Calculated properties

compound, symmetry, theory, result
triclinic C₈H₂₈Cl₈N₄O₂Sn, P-1, r2SCAN+rVV10, occupation n_3p per Cl atom 5.5; Cl 3p-band center vs. VBM (occupied states) -0.88 eV
monoclinic Co6 Mg1 O16 Zn4, Cm, r2SCAN+U, "m*h,b 6.8 m₀; a-axis hole mass mh,a 10 m₀"
tetragonal Ge4 Mg1 Pt3 Y2, P-4m2, r²SCAN, small-sphere absorption in water over the 400–700 nm range 17 μm²/μm³; small-sphere absorption in water over the 700–1350 nm range 7.9 μm²/μm³
triclinic Ca1 Cl6 Cu2 Li1, P-1, r2SCAN+U, spin splitting between the valence band edges 0.49 eV; energy of the other spin channel's band edge above the conduction band minimum 4.09 eV